Simulation summary

[HSE06-D3//r²SCAN+rVV10] ClF3 precursor or gas species adsorbed on hydroxylated anatase TiO2(001), terminal OH site density 4.7/nm², coverage 0.78 per nm², intact (remark: not checked against measurements; partly dissociated, with a bond stretched by over 18%; the real surface's reconstruction is left out): electronic adsorption energy ΔE_ads, exothermic negative = -0.66 eV
[one-shot HSE06 on r²SCAN+rVV10 orbitals and geometries] a free-standing (11-20) film of 4 cation layers cut from α (corundum, R-3c) Al2O3, indexed on a 4.8 × 4.8 × 13.0 Å cell, bare (remark: this method missed its lab check; the k-mesh can miss a band edge): E_vac − E_VBM(bulk) averaged over both surfaces = 9.70 eV
[HISS] InGaZnO4 [P2/m], Li on Zn's site next to a vacancy of O, with its cations ordered, on the O site with 3 In + 1 Zn neighbours at a mean 2.12 Å, net spin 1 μB at charge 0 and 0 μB at charge -1 (remark: one charge is never the lowest (negative U); such barriers missed their lab check, and real ones can be far lower): classical electron capture barrier at charge 0 from the configuration coordinate diagram = 0.06 eV, activation barrier for capture of an electron at charge 0, Marcus model = 0.07 eV, classical barrier to hole trapping by the defect in charge state -1, from configuration-coordinate curves = 1.42 eV, hole capture barrier from Marcus theory (initial charge state -1) = 1.49 eV
[LAK on r²SCAN geometries] Bi-doped SiGe (F-43m, 6.25% of Ge sites substituted, 1.5×10²¹ cm⁻³), ordered alloy, periodic array of neutral dopants, at the undoped r2SCAN lattice, no spin-orbit coupling (remark: not checked against measurements): host-core-aligned shift of the valence band maximum (VBM) with doping = -0.047 eV, VBM spectral weight = 98 %, Bi character of the VBM = 5.2 %, ΔE_CBM (doped minus undoped, host cores aligned) = -0.167 eV, spectral weight retained by the conduction band edge = 84 %, Bi character at the bottom of the conduction band = 10 %
[ωB97X-D3(BJ)] gaseous ZnEtBr, name: bromo(ethyl)zinc: distance between the central Zn atom and a coordinating C atom = 1.940 Å, Zn-Br internuclear distance = 2.244 Å, θ_Br-Zn-C = 180 °
[r²SCAN+rVV10] columnar-ordered Sc-substituted wurtzite GaN (Sc on 50% of cation sites, filled columns parallel to the c axis), stress-free, Ga24Sc24N48 cell, uniform polarization reversal through the layered hexagonal structure (remark: this method missed its lab check; real films switch at far lower fields): intrinsic E_c from the steepest slope of the path (forward) = 10.7 MV/cm, intrinsic coercive field from the maximum slope of the switching path, backward = 10.7 MV/cm
[r²SCAN with semicore states] amorphous In-Zn-O with In:Zn = 1:5, O atom (bonded to 1 In and 3 Zn at 1.97 to 2.06 Å), defect-free, quenched sample 1 (remark: such values missed their lab check; a learned potential made the glass; the sign means little, as η is near 1): C_Q(¹⁷O) = -2.25 MHz
[r²SCAN with spin–orbit coupling + Boltzmann transport with a constant mean free path] MnP-type zirconium monotelluride, r2SCAN structure, axes b < c < a (remark: the same calculation in r2SCAN missed its lab check): weak-field ordinary Hall coefficient at 295 K with the magnetic field along the a axis = -20.1 ×10⁻¹⁰ m³/C, weak-field ordinary Hall coefficient at 295 K with the magnetic field along the b axis = 9.44 ×10⁻¹⁰ m³/C, low-field ordinary Hall coefficient R_H at 295 K for B ∥ c = -28.2 ×10⁻¹⁰ m³/C, direction-averaged ordinary low-field Hall coefficient R_H at 295 K (negative for electrons) = -12.9 ×10⁻¹⁰ m³/C